Crystal, Symmetry, Theory, Mean As–neighbor distance (5 nearest neighbors) [Å]
Li2Ni4AsP3, Amm2, PBEsol, 2.310
CdAsS2Br, C2/m, r²SCAN, 2.608